crystal  space group  theory  energy of a P63/mcm polymorph relative to this structure [eV atom⁻¹]  energy of a P3112 polymorph relative to this structure [eV atom⁻¹]
RuI3  Pmmn, No. 59  rev-vdW-DF2  0.008  0.002